* Sn migration along the fcc Rh Σ11 (113)[1-10] symmetric tilt GB: RPBE (remark: the same calculation in r2SCAN missed its lab check) segregation energy, E_seg, with respect to the most stable bulk site in Rh (negative for attraction) -0.27 eV